DFT results

compound & symmetry & case & theory & remark & result \\
\hline
Cs3KSc4Te8 & Imm2 & - & BLYP & - & hole effective mass (harmonic mean over directions) 0.374 mₑ \\
Ti3Rh2Au & P4/mmm & Zr substituting for Ti (next to 8 Rh and 4 Ti), 1 in 12 & PBEsol & - & DOS near E_F (about ±0.4 eV) 1.207 states/eV per atom; DOS spin polarization near E_F 1.88 %; cell spin magnetic moment 1.391 μ_B; maximum site-projected spin moment 0.157 μ_B \\
Pt3Cu4 & I4/mmm & (100)-oriented surface, slab thickness = 5.5 Å & BEEF-vdW & doubtful: it includes the strain energy of another functional's geometry & surface energy 1.5 J/m^2 \\
CoPt2Si3 & P21/m & - & rSCAN & - & computed band gap 0.0 eV \\
MgRuAs & P-62m & (10-10)-oriented surface, slab thickness = 11.6 Å & r2SCAN & - & avg. NN distance r_NN 2.543 Å; slab thickness d between the centres of the outermost atoms 10.30 Å; minimum nearest-neighbour distance 2.420 Å \\
ScPd2Ni & P4/mmm & neutral Ni-on-Sc antisite, 32-atom cell & PBEsol & - & average outward displacement of the defect's nearest neighbors -0.064 Å; largest host-atom relaxation distance 0.090 Å \\
WAl3 & C2/m & - & HSE06 & - & DOS near E_F (about ±0.4 eV) 0.109 states/eV per atom \\
Pd4Cd4Ag & Imm2 & - & MS-PBEl & doubtful: it includes the strain energy of another functional's geometry & formation energy referenced to the I4/mmm phases of Pd4Ag5 and Pd4Cd5 -30.05 meV per atom \\
CaBi & P63/mmc & (10-10)-oriented surface, slab thickness = 8.4 Å & SG4 & doubtful: it includes the strain energy of another functional's geometry & surface energy 0.5 J/m^2 \\
MoRuGe4 & P21/m & (010)-oriented surface, slab thickness = 7.0 Å & PET-OMAD-S (machine-learned potential) & - & surface energy 1.6 J/m^2 \\
CrAlSe3 & Cmc21 & sheet, 2 layers & r2SCAN & - & IP 6.1 eV \\
full-Heusler TiRu2Si & - & (110)-oriented surface, slab thickness = 6.3 Å & HISS & doubtful: it includes the strain energy of another functional's geometry & surface energy 3.2 J/m^2 \\